First-principles data

| crystal | system | theory | remark | result |
|---|---|---|---|---|
| atomic O adsorbed on Rh(111) precovered with 1.3 (Cp) per nm² | 1.57 nm² cell | optB88-vdW//rev-vdW-DF2 | the same calculation in rev-vdW-DF2 missed its lab check on clean surfaces | ΔE_form (ref. H2O(g) and H2(g)) 0.15 eV |
| an interstitial O2 molecule in amorphous In-Ga-Zn oxide (In:Ga:Zn = 1:1:2) | at a site beside a void where it rests at charge 0 as a triplet O2 molecule, with O bonded to no metal, and O bonded to no metal, Fermi level at the conduction band minimum, against O2 gas | HISS | a learned potential made the glass; not checked against measurements, and a related check on crystals missed; without dispersion; one site in one model; includes a lasting rearrangement of the glass | defect formation energy E^f[X^q] for q = -2 -1.78 eV |
| CN surface species on an Al3Ta(110) slab with aluminum termination | - | rev-vdW-DF2 | this method missed its lab check | formation energy taking CH4(g), NH3(g) and H2(g) as reference states 2.27 eV |
| AlH2Cp adsorbed on Al/Ni-terminated NiAl(110) | - | RPBE//rev-vdW-DF2 | the same calculation in rev-vdW-DF2 missed its lab check; some starts fell apart, so it may be short-lived | formation energy (against AlH2Cp(g)) -1.29 eV; formation energy referenced to solid Al and gas-phase CH4 and H2 5.87 eV |
| CH2CN surface species on a RuAl(100) slab with aluminum termination | - | r²SCAN+rVV10//rev-vdW-DF2 | the same calculation in rev-vdW-DF2 missed its lab check | formation energy taking CH4(g), NH3(g) and H2(g) as reference states 2.61 eV |
| NH2 on Br-precovered Mo(110) (3.6 Br/nm²) | surface cell area 1.12 nm² | RPBE//rev-vdW-DF2 | the same calculation in rev-vdW-DF2 missed its lab check on clean surfaces | ΔE_form (ref. NH3(g) and H2(g)) -0.63 eV; coverage-induced change in adsorption energy from the clean surface (positive if weaker) 0.10 eV |
| peroxide O-O bond arising from self-trapping of holes (net charge +2) in amorphous In-Ga-Zn-O with [In]:[Ga]:[Zn] = 10:1:1 | on atoms within a few Å of an O site at the top of the valence band, originally bonded to Ga at 1.90 Å, Zn at 2.07 Å, In at 2.20 Å, In at 2.27 Å, Fermi level at the conduction band minimum, against the perfect film | HISS | a learned potential made the glass; not checked against measurements, and a related check on crystals missed; one site in one model | defect formation energy E^f[X^q] for q = +2 2.70 eV |
| CN surface species on a CoSi2(111) slab with silicon termination | - | r²SCAN+rVV10//rev-vdW-DF2 | the same calculation in rev-vdW-DF2 missed its lab check | formation energy taking CH4(g), NH3(g) and H2(g) as reference states 2.69 eV |